Computed values

amorphous InGaZnO4 of low density (4.75 g/cm³), O atom (of a hydroxyl; neighbours Zn at 2.09 Å (which has 4 O), Zn at 2.11 Å (4 O), In at 2.26 Å (6 O); H at 0.975 Å; 0.98 Å from the defect) at interstitial H (charge +1; as a hydroxyl; nearest metals Zn at 2.4 Å, In at 2.5 Å, Zn at 2.6 Å, Ga at 3.3 Å and Ga at 3.7 Å), 1 eV broadening, energy scale calibrated to ZnO's measured peak by r²SCAN with a full core hole (remark: not checked against measurements; a learned potential made the glass) -> cross section at the 1st of 3 maxima in the O K-edge NEXAFS spectrum 1.46 Mb, O K-edge absorption cross section at the 2nd of 3 peaks 1.51 Mb, oxygen K-edge X-ray absorption cross section at peak 3 of 3 0.65 Mb